DFT results

[r2SCAN+rVV10] WC-terminated W2C (110) covered by K (110): work of separation = 1.28 J/m², work of adhesion (at most twice the metal's surface energy) = 0.26 J/m², contact angle = 0 degrees, spacing = 1.99 Å